DFT results

Compound  Symmetry  Case  Method  Remark  Result
TiWO5  I4mm  at 3 GPa  PBE  -  atomic volume 17.3 Å³ per atom
SnSiO4  P-6m2  -  r2SCAN  -  electron effective mass m* 0.56 m₀
InGa2P3  P63mc  -  PBEsol  -  VRH shear modulus G 42.84 GPa; modulus of elasticity (Hill average) 108.3 GPa; elastic stiffness coefficient c11 136.2 GPa; elastic stiffness coefficient c12 49.54 GPa; elastic stiffness coefficient c13 36.97 GPa
CdZn3Se3Te  Cm  -2.4% uniaxial strain along [010]  PBE  -  uniaxial stress (+ tensile, − compressive) -1.483 GPa
GeSiO4  Imm2  -  PBE  -  atomic volume 19.2 Å³ per atom
Ag2GaAlO4  P-3m1  -  PBEsol  -  electron effective mass m* 0.36 m₀
AgPtAu2  P-6m2  -  EAM (force field)  without LO-TO splitting  highest-frequency Γ mode without LO–TO splitting 141 cm^-1
ZrPtP2Cl2  P2/m  -  MACE-MPA-0 (machine-learned potential)  -  atomic volume 20.9 Å³ per atom
TiSiO4  C2  -  RPBE  doubtful: it includes the strain energy of another functional's geometry  heat of formation -2.71 eV/atom
In3AlP2Sb2  R3m  -  SevenNet-l3i5+D3(BJ) (machine-learned potential)  without LO-TO splitting  highest-frequency Γ mode without LO–TO splitting 328 cm^-1
Ga2B2N3Sb  Pmm2  -  rev-vdW-DF2  -  atomic volume 15.0 Å³ per atom
RbCuVN2  P-4m2  -  PBEsol  -  magnetization M 0.18 μB/atom